At the rev-vdW-DF2 level, Sc2Ge2Te5 (P-3m1) (under uniaxial strain of -3.6% in the [0001] direction) shows an a-axis length of 4.206 Å, a c lattice constant of 16.45 Å, a crystallographic density Dx of 5.754 g/cm3, a mean nearest-neighbor separation of 2.909 Å, a shortest Te nearest-neighbour distance of 2.840 Å and a longest Te–neighbour distance in the first coordination sphere of 3.050 Å.